DFT results

A Sn atom (in C4H13N2OSn; bonded to 2 N and O, and to 2 O of the surface) of the adsorbed product of the step O-Sn(NMe2)3* + H2O → O-Sn(NMe2)2(OH)* + HNMe2 (earlier: Sn(NMe2)4 binds at O-H and loses NMe2 as HNMe2) on (0001) face of wurtzite-structure ZnO after hydroxylation, carrying 5.6 OH bridges per nm² (surface coverage 0.92 nm⁻²) was studied in PBEsol ΔSCF on r²SCAN+rVV10 geometries (remark: not checked against measurements; the slab has an unscreened polarization field; the product may have lower forms), where its Sn 3d5/2 binding-energy shift from the gas-phase Sn(NMe2)4 reference (Sn bonded to 4 N) equals -2.18 eV.